Relaxed structures from a DFT study of these cases:
- atomic Si on the W(100) surface; 1.2 Si atoms/nm²
- subsurface interstitial Si under the W(100) surface; 1.2 Si atoms/nm²

They can include metastable forms, forms that only their symmetry keeps from distorting, and reference structures, such as a clean host or a free molecule. Many lattices were held, and may come from another functional. Learned potentials proposed many of the starting structures, and made any amorphous part.

A slab (1 Si and 56 W atoms), relaxed in rev-vdW-DF2 with the first 16 atoms held:
57
Lattice="8.9724 0 0 0 8.9724 0 0 0 23" pbc="T T F"
W 2.243 0 5.5
W 6.729 0 5.5
W 0 2.243 5.5
W 4.486 2.243 5.5
W 2.243 4.486 5.5
W 6.729 4.486 5.5
W 0 6.729 5.5
W 4.486 6.729 5.5
W 0 0 7.086
W 4.486 0 7.086
W 2.243 2.243 7.086
W 6.729 2.243 7.086
W 0 4.486 7.086
W 4.486 4.486 7.086
W 2.243 6.729 7.086
W 6.729 6.729 7.086
W 6.729 0 8.661
W 0 2.244 8.658
W 4.487 2.244 8.658
W 2.243 4.483 8.661
W 6.729 4.487 8.659
W 0 6.73 8.663
W 4.486 6.731 8.663
W 2.243 8.968 8.66
W 0 -0.001 10.249
W 2.243 2.241 10.244
W 6.729 6.731 10.246
W 4.486 8.971 10.249
W 6.729 2.247 10.253
W 0.001 4.489 10.254
W 4.485 4.489 10.255
W 2.243 6.723 10.26
W 0.006 2.258 11.809
W 4.48 2.257 11.809
W 2.243 4.47 11.825
W 6.729 4.49 11.809
W 0.003 6.732 11.826
W 4.483 6.733 11.826
W 2.243 8.948 11.809
W 6.729 8.967 11.824
W 0.01 0.035 13.413
W 4.475 0.034 13.414
W 2.243 2.21 13.394
W 6.729 2.246 13.403
W 6.729 6.712 13.401
W -0.001 4.499 13.458
W 4.488 4.5 13.459
W 2.244 6.68 13.456
W 0.017 2.318 14.903
W 4.471 2.318 14.904
W 2.244 4.223 14.897
W 6.732 4.449 14.887
W 4.572 6.961 14.896
W 8.885 6.965 14.897
W 2.24 8.775 14.861
W 6.729 8.839 14.937
Si 6.73 2.181 16.093

A slab (1 Si and 56 W atoms), relaxed in rev-vdW-DF2 with the first 16 atoms held:
57
Lattice="8.9724 0 0 0 8.9724 0 0 0 23" pbc="T T F"
W 2.243 0 5.5
W 6.729 0 5.5
W 0 2.243 5.5
W 4.486 2.243 5.5
W 2.243 4.486 5.5
W 6.729 4.486 5.5
W 0 6.729 5.5
W 4.486 6.729 5.5
W 0 0 7.086
W 4.486 0 7.086
W 2.243 2.243 7.086
W 6.729 2.243 7.086
W 0 4.486 7.086
W 4.486 4.486 7.086
W 2.243 6.729 7.086
W 6.729 6.729 7.086
W 2.242 0 8.673
W 6.733 0 8.67
W 0 2.244 8.655
W 4.487 2.24 8.662
W 2.244 4.486 8.665
W 6.731 4.486 8.656
W 0 6.729 8.655
W 4.487 6.732 8.661
W 4.486 -0.001 10.235
W 2.239 2.24 10.249
W 4.483 4.485 10.246
W 2.239 6.732 10.25
W 0.002 0 10.25
W 6.73 2.245 10.258
W 0 4.487 10.258
W 6.73 6.727 10.258
W 8.971 2.244 11.806
W 4.48 2.256 11.804
W 2.24 4.485 11.813
W 6.745 4.486 11.805
W -0.001 6.733 11.806
W 4.481 6.715 11.804
W 2.232 8.97 11.84
W 6.739 8.97 11.822
W 2.222 2.259 13.428
W 4.513 4.487 13.426
W 2.221 6.706 13.427
W 4.479 8.971 13.358
W 0.011 0.004 13.456
W 6.738 2.245 13.459
W 0.001 4.492 13.482
W 6.739 6.723 13.466
W 8.948 2.251 14.835
W 6.685 4.468 14.837
W 8.959 6.762 14.838
W 4.452 2.127 14.901
W 2.415 4.465 14.855
W 4.449 6.85 14.899
Si 2.292 8.964 14.904
W 6.641 8.968 14.953
W 4.497 0.001 16.3

A slab (1 Si and 56 W atoms), relaxed in rev-vdW-DF2 with the first 16 atoms held:
57
Lattice="8.9724 0 0 0 8.9724 0 0 0 23" pbc="T T F"
W 2.243 0 5.5
W 6.729 0 5.5
W 0 2.243 5.5
W 4.486 2.243 5.5
W 2.243 4.486 5.5
W 6.729 4.486 5.5
W 0 6.729 5.5
W 4.486 6.729 5.5
W 0 0 7.086
W 4.486 0 7.086
W 2.243 2.243 7.086
W 6.729 2.243 7.086
W 0 4.486 7.086
W 4.486 4.486 7.086
W 2.243 6.729 7.086
W 6.729 6.729 7.086
W 2.24 0 8.657
W 6.732 0 8.657
W 0 2.245 8.665
W 4.486 2.244 8.662
W 2.239 4.486 8.652
W 6.733 4.486 8.652
W 0 6.728 8.665
W 4.486 6.729 8.662
W 4.486 0 10.248
W 4.486 4.486 10.231
W 0 0 10.263
W 2.243 2.237 10.251
W 6.729 2.237 10.251
W 0 4.486 10.258
W 2.243 6.736 10.251
W 6.729 6.735 10.251
W 2.231 0 11.802
W 6.741 0 11.802
W 0 2.227 11.825
W 4.486 2.208 11.812
W 2.296 4.486 11.787
W 6.676 4.486 11.788
W 0 6.746 11.825
W 4.486 6.764 11.812
Si 0 4.486 13.044
W 2.237 2.222 13.446
W 6.736 2.222 13.446
W 4.486 4.486 13.368
W 2.236 6.75 13.446
W 6.736 6.75 13.446
W 0 0 13.51
W 4.486 0 13.456
W 2.247 0 14.825
W 6.725 0 14.825
W 0 2.808 14.826
W 0 6.164 14.826
W 4.486 2.392 14.915
W 2.22 4.486 14.905
W 6.752 4.486 14.905
W 4.486 6.58 14.915
W 4.486 4.486 16.331

A slab (1 Si and 56 W atoms), relaxed in rev-vdW-DF2 with the first 16 atoms held:
57
Lattice="8.9724 0 0 0 8.9724 0 0 0 23" pbc="T T F"
W 2.243 0 5.5
W 6.729 0 5.5
W 0 2.243 5.5
W 4.486 2.243 5.5
W 2.243 4.486 5.5
W 6.729 4.486 5.5
W 0 6.729 5.5
W 4.486 6.729 5.5
W 0 0 7.086
W 4.486 0 7.086
W 2.243 2.243 7.086
W 6.729 2.243 7.086
W 0 4.486 7.086
W 4.486 4.486 7.086
W 2.243 6.729 7.086
W 6.729 6.729 7.086
W 4.567 2.232 8.633
W 8.937 2.207 8.627
W 2.278 4.522 8.627
W 6.648 4.497 8.633
W 8.961 6.815 8.633
W 2.255 8.887 8.633
W 6.743 0.013 8.694
W 4.473 6.716 8.694
W 0.011 0.01 10.321
W 2.646 1.827 10.313
W 6.733 2.257 10.321
W 4.482 4.472 10.321
W 8.569 4.903 10.313
W 2.232 6.719 10.321
W 6.665 6.788 10.321
W 4.55 8.913 10.321
Si 1.121 3.365 10.355
W 6.76 0.016 11.939
W 4.455 6.713 11.939
W 4.561 2.228 11.997
W 8.896 2.202 12.025
W 2.319 4.527 12.024
W 6.654 4.501 11.997
W 8.945 6.83 11.995
W 2.27 8.872 11.995
W 2.228 2.22 13.529
W 0.016 4.51 13.529
W 0.043 0.004 13.597
W 6.682 2.241 13.598
W 4.533 4.488 13.598
W 2.2 6.725 13.596
W 6.674 6.754 13.553
W 4.542 8.947 13.552
W 2.519 0.01 15.043
W 6.973 0.02 15.044
W 8.743 2.292 15.035
W 2.471 4.437 15.035
W 4.243 6.71 15.044
W 8.698 6.719 15.042
W 4.211 2.23 15.051
W 7.005 4.498 15.052

A slab (1 Si and 56 W atoms), relaxed in rev-vdW-DF2 with the first 16 atoms held:
57
Lattice="8.9724 0 0 0 8.9724 0 0 0 23" pbc="T T F"
W 2.243 0 5.5
W 6.729 0 5.5
W 0 2.243 5.5
W 4.486 2.243 5.5
W 2.243 4.486 5.5
W 6.729 4.486 5.5
W 0 6.729 5.5
W 4.486 6.729 5.5
W 0 0 7.086
W 4.486 0 7.086
W 2.243 2.243 7.086
W 6.729 2.243 7.086
W 0 4.486 7.086
W 4.486 4.486 7.086
W 2.243 6.729 7.086
W 6.729 6.729 7.086
W 6.729 0.001 8.659
W 0.006 2.246 8.662
W 4.48 2.246 8.662
W 2.243 4.487 8.686
W 6.729 4.488 8.665
W 0.003 6.726 8.655
W 4.483 6.726 8.655
W 2.243 8.97 8.668
W 2.243 2.242 10.233
W 6.729 2.238 10.24
W 4.49 4.489 10.246
W 8.969 4.488 10.246
W 2.243 6.734 10.248
W 4.492 8.97 10.245
W 8.966 8.97 10.245
W 6.729 6.736 10.251
W 4.494 2.243 11.802
W 8.964 2.243 11.802
Si 2.243 4.507 11.756
W 6.729 4.499 11.788
W 4.49 6.724 11.796
W 8.969 6.724 11.796
W 2.243 8.959 11.799
W 6.729 8.969 11.807
W 2.243 2.23 13.347
W 6.729 2.256 13.419
W 4.513 4.49 13.427
W 8.945 4.49 13.428
W 2.243 6.72 13.429
W 4.505 8.948 13.439
W 8.954 8.948 13.439
W 6.729 6.733 13.475
W 6.728 4.446 14.835
W 0.052 6.71 14.814
W 4.435 6.71 14.814
W 2.243 0.107 14.893
W 6.729 0.159 14.859
W 0.096 2.201 14.9
W 4.391 2.202 14.9
W 2.243 4.366 14.854
W 2.243 2.274 16.324
